non-crystalline SiO2 carrying 4.1 OH per nm² of surface, C atom (in C2H6Al; bonded to 3 H and Al; one of 2 alike) of reacted AlMe3 (split into C2H6Al (on O) and CH3 (on Si)), coverage = 0.69/nm2 / r2SCAN ΔSCF on r2SCAN+rVV10 geometries (remark: its lab check passed, but had no case like this; one small patch, and a learned potential made the glass; the surface is metastable, as it has a lower form; other products may be lower) / C 1s core-level binding energy (CLBE, from the surface's pre-adsorption vacuum level, aligned to one measured peak) 288.84 eV
substitutional N at the O site in low-density amorphous InGaZnO4 (ρ = 5.53 g/cm³), parent site O, CN = 4: Ga 1.90 Å, In 2.25 Å, In 2.25 Å, In 2.32 Å, Fermi level: CBM, references: ½N2, ½O2 / HSE (remark: a learned potential made the glass; not checked against measurements, and a related check on crystals missed; a single hole may be bound too weakly; one site in one model) / formation energy in charge state 0 4.85 eV